According to rVV10, GaB₂N₂Sb (No. 8) (at the lattice parameters of AlB₂N₂Sb) has a mean nearest-neighbour distance of 1.653 Å and a mean distance d_avg of the 2 nearest atoms from the Ga site of 2.023 Å. According to DFT (PBE), ScIn₂GaO₆ (No. 146) (ε_biax = -3.6% in the (0001) plane, all other strains zero) has a mean nearest-neighbour distance of 1.996 Å, a shortest Sc–neighbor distance in the first coordination shell of 2.014 Å and a maximum distance from Sc to its first-shell neighbors of 2.155 Å. At the DFT (PBEsol) level, ScInNb₂O₈ (No. 3) (+3% shear deformation between [001] and [010]) shows a mean nearest-neighbour distance of 1.944 Å, a shortest Sc–neighbor distance in the first coordination shell of 2.050 Å and a maximum distance from Sc to its first-shell neighbors of 2.239 Å. At the DFT (PBE) level, Ca₂SnS₄ (No. 40) (at the lattice parameters of Sr₂SnS₄) shows a mean nearest-neighbour distance of 2.562 Å and a Ca-site bond distance averaged over the first neighbor shell of 2.965 Å. According to DFT (r2SCAN), BiAlO₃ (No. 140) (at the lattice parameters of InAlO₃) has a mean nearest-neighbour distance of 1.945 Å and a mean distance d_avg of the 4 nearest atoms from the Bi site of 2.396 Å. According to DFT (PBE), ZrSi2C3 (P3m1) (on the lattice of TiSi2C3) has a mean nearest-neighbour distance of 1.903 Å and a mean distance d_avg of the 4 nearest atoms from the Zr site of 2.077 Å. At the DFT (PBEsol) level, AgCo₂CuAl₂ (No. 115) (at the lattice parameters of IrCo₂CuAl₂) shows a mean nearest-neighbour distance of 2.365 Å and a mean distance d_avg of the 10 nearest atoms from the Ag site of 2.577 Å. According to DFT (PBE), Hg₂Zn₂S₃Se (No. 6) (at the lattice parameters of Cd₂Zn₂S₃Se) has a mean nearest-neighbour distance of 2.438 Å and a mean distance d_avg of the 4 nearest atoms from the Hg site of 2.582 Å. According to DFT (PBE), BaSrTi₂O₆ (No. 107) (+3% shear deformation between [001] and [100]) has a mean nearest-neighbour distance of 2.041 Å, a shortest Sr–neighbor distance in the first coordination shell of 2.677 Å and a maximum distance from Sr to its first-shell neighbors of 3.083 Å. At the PBE+D3(BJ) level, ZrMo₃Se₃Te₅ (No. 6) (ε_biax = +2.25% in the (001) plane, all other strains zero) shows a mean nearest-neighbour distance of 2.658 Å, a shortest Mo–neighbor distance in the first coordination shell of 2.523 Å and a maximum distance from Mo to its first-shell neighbors of 3.014 Å. At the DFT (PBE) level, Zr₅Bi₃P (No. 193) (at the lattice parameters of Zr₅Bi₃As) shows a mean nearest-neighbour distance of 2.869 Å and a mean distance d_avg of the 8 nearest atoms from the P site of 2.731 Å. According to DFT (PBE), Ga₄AlAs₅ (No. 8) (uniaxially strained by +2% along [010], zero transverse strain) has a mean nearest-neighbour distance of 2.501 Å, a shortest Al–neighbor distance in the first coordination shell of 2.491 Å and a maximum distance from Al to its first-shell neighbors of 2.509 Å. According to DFT (PBEsol), Hf4CrN5 (I4/m) (-3% biaxial strain in the (001) plane, other dimensions held) has a mean nearest-neighbour distance of 2.115 Å, a shortest Hf–neighbor distance in the first coordination shell of 2.115 Å and a maximum distance from Hf to its first-shell neighbors of 2.231 Å. According to DFT (PBE), B2 CoAl (uniaxially strained by +2% along [111], zero transverse strain) has a mean nearest-neighbour distance of 2.475 Å, a shortest Al–neighbor distance in the first coordination shell of 2.475 Å and a maximum distance from Al to its first-shell neighbors of 2.519 Å. At the DFT (PBEsol) level, a sheet of ZrS₂ shows a mean nearest-neighbour distance of 2.550 Å, a thickness d from the bottommost to the topmost atom of 2.900 Å, a cell length a of 3.633 Å and a mean distance d_avg of the 6 nearest atoms from the Zr site of 2.550 Å. According to DFT (PBE), a sheet of W₂Se₃S (+4.8% equibiaxial in-plane strain) has a mean nearest-neighbour distance of 2.518 Å, a thickness d from the bottommost to the topmost atom of 3.308 Å, a shortest W–neighbor distance in the first coordination shell of 2.450 Å and a maximum distance from W to its first-shell neighbors of 2.598 Å. According to DFT (PBE), Pb₃ZrTi₂O₉ (No. 99) (ε_biax = +1.5% in the (001) plane, all other strains zero) has a mean nearest-neighbour distance of 2.045 Å, a shortest Zr–neighbor distance in the first coordination shell of 1.922 Å and a maximum distance from Zr to its first-shell neighbors of 2.095 Å. According to DFT (PBEsol), NiCoO₂ (No. 166) (at the lattice parameters of PtCoO₂) has a mean nearest-neighbour distance of 1.919 Å and a mean distance d_avg of the 2 nearest atoms from the Ni site of 1.917 Å. At the DFT (PBEsol) level, YAl₃Ga₂N₆ (No. 156) (ε_biax = -3.6% in the (0001) plane, all other strains zero) shows a mean nearest-neighbour distance of 2.051 Å, a shortest Y–neighbor distance in the first coordination shell of 2.265 Å and a maximum distance from Y to its first-shell neighbors of 2.266 Å. At the DFT (PBEsol) level, Ga3PAs2 (P3m1) (+2.25% shear strain between [1-100] and [0001]) shows a mean nearest-neighbour distance of 2.395 Å, a shortest Ga–neighbor distance in the first coordination shell of 2.355 Å and a maximum distance from Ga to its first-shell neighbors of 2.450 Å. According to PBE+D3(BJ), Ta₂Mo₂O₁₁ (No. 166) (uniaxially strained by +2.25% along [112̄0], zero transverse strain) has a mean nearest-neighbour distance of 1.818 Å, a shortest Ta–neighbor distance in the first coordination shell of 1.924 Å and a maximum distance from Ta to its first-shell neighbors of 2.062 Å. At the DFT (PBE) level, Ta₃NbC₄ (No. 65) (uniaxially strained by -3% along [010], zero transverse strain) shows a mean nearest-neighbour distance of 2.168 Å, a shortest C–neighbor distance in the first coordination shell of 2.164 Å and a maximum distance from C to its first-shell neighbors of 2.252 Å. According to DFT (PBE), rock salt AgCl (at the lattice parameters of NaCl) has a mean nearest-neighbour distance of 2.847 Å and a mean distance d_avg of the 6 nearest atoms from the Ag site of 2.847 Å. At the DFT (PBEsol) level, a sheet of HfS₂ (uniaxially strained by +1% along a shortest lattice vector) shows a mean nearest-neighbour distance of 2.524 Å, a thickness d from the bottommost to the topmost atom of 2.875 Å, a shortest Hf–neighbor distance in the first coordination shell of 2.524 Å, a maximum distance from Hf to its first-shell neighbors of 2.533 Å and an in-plane transverse strain of -0.188 %.